DFT results

At the r2SCAN molecular dynamics level, the recoil ejection of SiCl from the surface of (111)-oriented Si slab terminated with one H per top atom and then given 0.9 Cl-for-H substitutions per nm² (kick along the outward normal to the group SiCl as a whole, which has 3 Si-Si bonds to the surface and whose Si lies 2.09 Å below the highest atom, 1.15 nm² cell at 0 K, one trajectory after a recoil of 9.622 eV) shows an outward normal displacement Δz of SiCl at 9.68 fs of 0.51 Å, an outward normal displacement Δz of SiCl at 20.16 fs of 1.02 Å, an outward normal displacement Δz of SiCl at 33.89 fs of 1.56 Å, an outward normal displacement Δz of SiCl at 49.26 fs of 2.05 Å, an outward normal displacement Δz of SiCl at 69.06 fs of 2.54 Å and an outward normal displacement Δz of SiCl at 93.26 fs of 3.01 Å.